{"formula": "monoclinic Hf₂NbSnS₈", "sg": "P2/m, monoclinic", "case": "+2% uniaxial strain along [001], other dimensions held", "xc": "r2SCAN", "DOS within ~0.4 eV of EF [states/eV per atom]": 0.267}
{"formula": "orthorhombic AgAlS₂ (silver aluminum disulfide)", "sg": "Ama2, orthorhombic", "xc": "LDA", "theoretical band gap [eV]": 0.21, "expt.": "AgAlS2 (chalcopyrite, I-42d): band gap = 3.13 eV"}